DFT results

rock-salt InAs [Fm-3m], -0.8% biaxial strain in the (111) plane by r²SCAN -> lowest zone-center optical phonon frequency (negative if imaginary) 117.5 1/cm
palladium telluride (PdTe2) [P-3m1], under 8 GPa by PET-MAD-S 1.6 (machine-learned potential) -> lowest zone-center optical phonon frequency (negative if imaginary) 84.53 1/cm
GaAl2AsSb2 [P3m1] by GGA-PBE -> lowest zone-center optical phonon frequency (negative if imaginary) 44.21 1/cm
ordered Ge0.75Si0.25 [P-6m2], +2% uniaxial strain parallel to [0001] by DFT-LDA -> lowest zone-center optical phonon frequency (negative if imaginary) 54.66 1/cm
K2Zn3P2I2 [Ima2] by PET-OMAD-S (machine-learned potential) (remark: doubtful) -> lowest zone-center optical phonon frequency (negative if imaginary) 31.43 1/cm
GaBP2 [P3m1] by SCAN -> lowest zone-center optical phonon frequency (negative if imaginary) 116.6 1/cm
barium tantalum tin oxide (Ba2TaSnO6) [P4/mmm] by SevenNet-l3i5 (machine-learned potential) -> lowest zone-center optical phonon frequency (negative if imaginary) -76.47 1/cm
Fe-Rh-Pd-Al compound FeRhPdAl [Pmmm] by MACE-MPA-0 (machine-learned potential) (remark: not the ground state) -> lowest zone-center optical phonon frequency (negative if imaginary) 75.68 1/cm
zirconium cobalt boride (ZrCo3B2) [P6/mmm] by GGA-PBE -> lowest zone-center optical phonon frequency (negative if imaginary) 140.4 1/cm
ordered In0.5Ga0.5P [R3m], lattice fixed to that of InGaAs2 by PET-OMAD-S (machine-learned potential) -> lowest zone-center optical phonon frequency (negative if imaginary) 66.72 1/cm
titanium tantalum oxide (TiTaO4) [Pnc2] by PET-OMat-S (machine-learned potential) -> lowest zone-center optical phonon frequency (negative if imaginary) 58.72 1/cm
NO4Sc [I41/amd] by MACE-MPA-0 (machine-learned potential) -> lowest zone-center optical phonon frequency (negative if imaginary) 36.19 1/cm